Simulation summary

Cu2SiO4 [I41/a] / HSE06 / theoretical VBM–CBM gap 3.58 eV
orthorhombic Co2MnMo [Cmcm, no. 63] / r2SCAN / maximum atomic magnetic moment μ_max 3.50 Bohr magnetons / J_s 1.57 T / magnitude of the spin polarisation of the Fermi-level density of states 50 % / FM stabilisation energy against the most favourable competing order 56 meV per magnetic atom
orthorhombic Pb3O2 [Pbcm, no. 57] / r2SCAN+rVV10 / theoretical density 10.08 g/cm³ / ΔE vs. competing phases 19 meV per atom
hexagonal CeICl [P6_3mc, no. 186] / r2SCAN+U / theoretical VBM–CBM gap 0.68 eV